We ran r²SCAN+rVV10 on the (1 1 0) face of Au2ZrAl (Fm-3m) and found that its E_vac − E_F is 4.62 eV.
We ran r²SCAN+rVV10 on the (10-10) face of Os2B3 (P6_3/mmc) and found that its E_vac − E_F is 5.24 eV.
When the (1 1 2) face of D022 TiAl3 is calculated with r²SCAN+rVV10, the E_vac − E_F is 4.27 eV.
We ran r2SCAN on the (0 1 0) face of Sc2Au (Pnma) and found that its E_vac − E_F is 3.63 eV.
When the (10-12) face of AlB2-type ZrB2 is calculated with r²SCAN+rVV10, the E_vac − E_F is 3.95 eV. Experiment gives ZrB2 (P6/mmm) a work function of 3.74 eV (298 K).
When the (1 1 1) face of L21 ScAu2In is calculated with r2SCAN, the E_vac − E_F is 4.48 eV.
When the (0 0 1) face of LaRhGe2 (Cmcm) is calculated with r²SCAN+rVV10, the E_vac − E_F is 3.93 eV.
When the (0 1 3) face of Y2Ir2Al (Immm) is calculated with r2SCAN, the E_vac − E_F is 3.54 eV.
When the (1 1 1) face of Ni (Fm-3m) is calculated with r²SCAN+rVV10, the E_vac − E_F is 4.98 eV. As measured, it has a work function of 5.2 eV ((111) face).
We ran r²SCAN+rVV10 on the (10-10) face of hexagonal ReB2 and found that its E_vac − E_F is 4.82 eV.
When the (1 1 0) face of LaOs2B2 (Fddd) is calculated with r²SCAN+rVV10, the E_vac − E_F is 4.36 eV.